Simulation summary

r2SCAN+rVV10 run on Ge2Si3C3Sn2 (P3m1) finished: density of states within about 0.2 eV of the Fermi level = 0.141 states/eV per atom
GGA-PBE run on Gd3AlGe (Pm-3m) finished: energy of formation = -0.12 eV per atom
GGA-PBE run on NaH (Fm-3m), -1% biaxial strain in the (001) plane finished: density = 1.428 g/cm³, mean distance to the nearest neighbour = 2.395 Å, shortest distance from Na to its first shell of neighbours = 2.395 Å, longest distance from Na to its first shell of neighbours = 2.433 Å, strain normal to the (001) plane = 0.594 % [measured: unstrained NaH (Fm-3m): density 1.39 g/cm³ (298 K)]
PET-OMat-S (machine-learned potential) run on rock-salt AgCl (Fm-3m), -1% biaxial strain in the (001) plane finished: energy relative to the unstrained cell = 0.582 meV/atom, mean in-plane stress, positive in tension = -0.431 GPa
r²SCAN run on Ba₃Sn₂RuO₉ (P-3m1, No. 164) (remark: doubtful: it includes the strain energy of another functional's geometry) finished: energy of formation = -2.30 eV per atom
HSE run on SrCaZrTiO6 (I-4), +2% uniaxial strain along [100] finished: calculated smallest direct gap = 4.466 eV
LDA+SOC run on cubic perovskite SrNbO₃ (Pm-3m, No. 221), biaxially strained by +0.5% in the (001) plane finished: density of states within about 0.2 eV of the Fermi level = 0.250 states/eV per atom
PBE0 run on ZnCd2S2Se (P3m1) finished: calculated smallest direct gap = 2.927 eV
GFN1-xTB (tight binding) run on hcp Cu, biaxially strained by +1.6% in the (0001) plane finished: energy relative to the unstrained cell = 2.123 meV/atom, mean in-plane stress, positive in tension = 1.598 GPa
GGA-PBEsol run on Fe₃CoNi (Fmm2, No. 42), biaxially strained by -1.2% in the (100) plane finished: volume = 10.9 Å³ per atom
GGA-PBEsol run on K₃TaO₈ (I-42m, No. 121) finished: density = 3.936 g/cm³, mean distance to the nearest neighbour = 1.840 Å, lattice constant a = 6.796 Å, lattice constant c = 7.788 Å, mean distance from the K site to its first shell of neighbours = 2.913 Å [measured: a = 6.79, c = 7.9 Å (K3CrO8 type)]
PET-MAD-S 1.6 (machine-learned potential) run on Zr₂SeS (Imm2, No. 44) finished: volume = 19.2 Å³ per atom
HSE run on CrAlO₂Cl₂ (Pmm2, No. 25), under uniaxial strain of -1.5% in the [010] direction finished: calculated band gap = 3.48 eV
revPBE run on Ni₂AlFe (P4/mmm, No. 123), under uniaxial strain of +1.5% in the [001] direction finished: net moment = 0.87 μB per atom
GGA-PBEsol run on Hg₂AsI (R3m, No. 160), biaxially strained by -1.6% in the (0001) plane finished: strain normal to the (0001) plane = 0.954 %
DFT-LDA run on KRbGe2O3 (R-3m) finished: volume = 18.5 Å³ per atom